r2SCAN meta-GGA predicts that Ta8InC4 (C2/m) has a r2SCAN plasma frequency of 3.08 eV, a 300 K resistivity of 8-nm-wide square nanowires calculated with the r²SCAN functional of 52.5 micro-ohm cm, a phonon contribution to the resistivity at 77 K (Ziman formula, r2SCAN meta-GGA) of 9.51 micro-ohm cm, a τ_Drude (300 K, r2SCAN) of 8.4 fs, a phonon-limited TCR at 300 K of 0.384 % per K and a resistivity anisotropy ρ_max/ρ_min (r2SCAN) of 2.34.
AMSET (on r²SCAN's bands) predicts that delafossite CuAlO2 (R-3m) has an electron mobility (μe) in the PD of 107.5 cm²/(V s) and a mobility μp of holes in the photodiode material of 12.1 cm²/(V s).
HSE06+D3 predicts that SnS (Cmc21) has a maximum phonon frequency ω_max at Γ (HSE06, no NAC) of 247 cm-1, a fraction of the total IR intensity in the strongest line (HSE06) of 36 %, an IR intensity of the strongest mode (HSE06) of 661 km/mol per formula unit, a total IR intensity per unit volume (HSE06) of 40.08 km/mol per Å³ and a HSE06 frequency of the most intense IR mode of 153 cm-1.
r²SCAN+rVV10 predicts that YBiTe (P4/nmm) has a shear modulus G of 35 GPa and an elastic modulus of 88 GPa.
r²SCANh predicts that NaErMo2O8 (I-4) has an E_form of -2.6 eV per atom.
r²SCAN, with independent particles predicts that RuTaO4 (Cmmm) has a film extinction coefficient at 248 nm of 0.85 and a film RI at 248 nm of 2.57.
r²SCAN+rVV10 gives Ba2Cd3In (Cm) a shear modulus G of 12 GPa and an elastic modulus of 32 GPa.
r2SCAN meta-GGA gives SrNi2Ge2 (I4/mmm) (no spin) a cell volume per atom of 18 A^3/atom.